Calculated properties

[r2SCAN] bixbyite In2O3 (space group Ia-3), arsenic dopant on an oxygen site, μ_tot(q = +5) = 0 μB, μ_tot(q = +4) = 1 μB, q = +5 in a metastable atomic configuration (remark: it has rearranged away from the named sites; one charge is never the lowest (negative U); an unsure charge correction; such values missed their lab check): Franck–Condon relaxation energy in charge state +5 after a vertical transition from charge state +4 = 1.31 eV
[HSE06 ΔSCF on r²SCAN+rVV10 geometries] amorphous HfO2 surface with OH at an areal density of 6.7 nm⁻², surface O atom (bonded to H and Hf, and to Ge of the adsorbate; 0.1 Å below the adsorbate-free surface's top heavy atom; one of 2 alike) beside intact adsorbed GeCl4, surface coverage 0.84 nm⁻² (remark: its lab check passed, but had no case like this; one small patch, and a learned potential made the glass; at best metastable, as a reacted form is lower): O 1s core ionization energy (relative to the vacuum level of the surface with no adsorbate, calibrated using one experimental peak) = 536.70 eV, binding energy offset of the oxygen 1s photoemission peak from the substrate's own peak = 2.35 eV
[B2GP-PLYP-D3(BJ)//ωB97X-D3(BJ)] gas-phase ion-pair formation e⁻ + YCp2H → YCp2⁺ + H⁻ + e⁻ (remark: not checked against measurements): thermochemical threshold at 0 K = 7.34 eV
[HSE06 on r²SCAN+rVV10 geometries] polar orthorhombic (Pca21) Hf0.5Zr0.5O2 with Mg on 6.25% of the cation sites and compensating vacancies on 3.12% of the O sites, (111) film at +2% biaxial strain, one quasi-random Hf15Zr15Mg2O62 cell, uniform polarization reversal with oxygen crossing the cation planes, through Pbcm (remark: not checked against measurements): transition-state energy for polarization switching, relative to the initial polar state = 194.7 meV per formula unit
[HSE06] α-Al2O3 (space group R-3c), vacancy on the aluminum sublattice complexed with a hafnium dopant on an aluminum site, charge 0, spin 1, about C1 symmetry, nucleus: Al with 6 O at 1.83 to 1.96 Å, 1.88 Å from the atom with the most spin: ²⁷Al CQ = -1.84 MHz, EFG asymmetry (Vxx − Vyy)/Vzz = 0.43, atomic spin population (Voronoi partitioning) = -0.004 electrons, spin-up minus spin-down s occupation in the atom's PAW sphere = -0.002 electrons, Np↑ − Np↓ in the atom's PAW sphere = -0.004 electrons
[r2SCAN] a-InGaZnO (In:Ga:Zn = 2:1:1), In atom (with a share of the trapped electrons; neighbours O at 2.06, 2.14 and 2.16 Å; nearest metal Ga at 2.66 Å; 1.77 Å from the defect) at an O vacancy with one H 2.3 Å away (charge -1; as H on metal; the missing O was bonded to 1 In, 1 Ga and 1 Zn; the metals nearest to the vacant site are Ga at 1.6 Å, In at 1.8 Å, Zn at 2.6 Å, Zn at 2.9 Å and Ga at 3.4 Å) (remark: not checked against measurements; a learned potential made the glass; metals trap two of the electrons, and in HSE06 such forms are almost never as stable as charge +1; without the cell's charged background, about 0.2 eV higher per unit of positive charge; with the core hole its sign may differ): initial-state In 1s binding energy relative to the average for indium in the defect-free film = 0.03 eV, ΔEB(In 1s, initial state) with respect to the same site in the defect-free cell = 0.25 eV
[HSE06 on r²SCAN geometries] amorphous In-Ga oxide (In:Ga = 2:1), In atom (bonded to 6 O; to 5 O without the defect; 3.30 Å from the defect) at an O vacancy holding one H (charge +1; as H on metal; the missing O was bonded to 4 In; nearest metals In at 2.0 Å, In at 2.3 Å, In at 2.4 Å, In at 2.5 Å and In at 3.3 Å) (remark: such values missed their lab check, which had only other elements; a learned potential made the glass; includes a lasting rearrangement of the glass): indium-115 quadrupolar coupling C_Q = -234 MHz
[PBE0-D3(BJ) on r²SCAN+rVV10 geometries] a-La2Si2O7, reaction La-O + HBr → La-Br + H-O of one molecule with one La-O bond, arithmetic mean across 3 typical bonds (remark: the same calculation in r2SCAN+rVV10 missed its lab check on reaction energies; a learned potential made the glass; the search is unsure in glasses with a metal; at some sites the attacked bond doesn't fully break; at some sites it includes a lasting rearrangement of the glass): net reaction energy E_rxn (reference: molecule in vacuum and empty glass matrix, negative values favorable) = 0.15 eV
[HSE06 on r²SCAN geometries] amorphous In-Ga-Zn oxide (In:Ga:Zn = 4:1:1), In atom (bonded to 5 O; 2.81 Å from the defect) at interstitial H (charge +1; as a hydroxyl; nearest metals Ga at 2.7 Å, In at 2.7 Å, In at 2.8 Å, In at 2.9 Å and In at 3.0 Å) (remark: such values missed their lab check, which had only other elements; a learned potential made the glass; includes a lasting rearrangement of the glass; the sign means little, as η is near 1): indium-115 quadrupolar coupling C_Q = 224 MHz
[r²SCAN ΔSCF on r²SCAN+rVV10 geometries] clean AlN(10-10) surface, C atom (in C3H7O; bonded to 3 H and C; C-C 1.54 Å) of reacted iPrOH (split into C3H7O (on Al) and H (on N)), surface coverage 1.08 nm⁻² (remark: not checked against measurements; other products may be lower): C 1s XPS binding-energy shift relative to C bonded to 3 H and C in gaseous propan-2-ol, mean over 2 such atoms = -1.03 eV, initial-state part of the C 1s shift (relative to C bonded to 3 H and C in gaseous iPrOH, a mean over 2 such atoms) = 0.73 eV, final-state (screening) part of the C 1s shift (relative to C bonded to 3 H and C in gaseous iPrOH, a mean over 2 such atoms) = -1.76 eV
[RPBE] trivalent Si center back-bonded to two Si atoms and one O atom near the Si(001)/HfSiO4 interface, 0.7 Å into the Si from interface 1, the upper (001) face of Si against HfSiO4, total charge 0, reaction: Si-H + HF → Si-F + H2 (remark: one path at one site in one model; not checked against measurements): forward energy barrier = 0.40 eV, activation energy of the reverse reaction = 1.45 eV, reaction energy, ΔE = -1.05 eV
[PW6B95-D3(BJ)//ωB97X-D3(BJ)] entrance complex for the W(CH2)(CH3)5 + H2 abstraction channel of the gas-phase H + W(CH3)6 reaction, total electron spin 1/2 (remark: not checked against measurements): 298 K enthalpy referenced to the isolated reactants = -0.3 kJ/mol
[HSE06 on r²SCAN geometries] amorphous Ga-Zn mixed oxide with a molar Ga-to-Zn ratio of 5:1, H atom (neighbours Ga at 1.55 Å (which has 4 O), Ga at 2.05 Å (4 O); nearest O at 2.40 and 2.47 Å) at interstitial H (charge -1; as H on metal; nearest metals Ga at 1.6 Å, Ga at 2.1 Å, Ga at 2.5 Å, Ga at 3.0 Å and Ga at 3.7 Å) (remark: such values missed their lab check, which had only other elements; a learned potential made the glass; usually not the lowest form at this charge; includes a lasting rearrangement of the glass): ²H C_Q = 0.074 MHz, electric-field-gradient (EFG) asymmetry η = 0.28
[r2SCAN] a-InGaZnO (In:Ga:Zn = 1:2:1), O atom (bonded to 2 Ga and 1 Zn at 1.84 to 2.03 Å), defect-free quenched configuration #5 (remark: such values missed their lab check; a learned potential made the glass): ¹⁷O quadrupole coupling constant (C_Q) = 5.15 MHz, electric-field-gradient (EFG) asymmetry η = 0.55
[r2SCAN] a-InGaZnO (In:Ga:Zn = 2:3:1), O atom (bonded to 1 In and 2 Ga; 3.29 Å from the defect) at interstitial H (charge -1; as a hydroxyl; nearest metals Ga at 2.4 Å, Ga at 2.8 Å, Zn at 2.8 Å, In at 2.9 Å and In at 3.1 Å) (remark: not checked against measurements; a learned potential made the glass; it may ionize in a larger cell; metals trap two of the electrons, and in HSE06 such forms are almost never as stable as charge +1; includes a lasting rearrangement of the glass; without the cell's charged background, about 0.2 eV higher per unit of positive charge; with the core hole its sign may differ): initial-state O 1s binding energy relative to the average for oxygen in the defect-free film = -0.12 eV, ΔEB(O 1s, initial state) with respect to the same site in the defect-free cell = -0.40 eV
[r2SCAN] Ti diffusion in fcc Rh (bulk) (remark: this method missed its lab check): Em of the substitutional Ti–Rh vacancy pair = 2.00 eV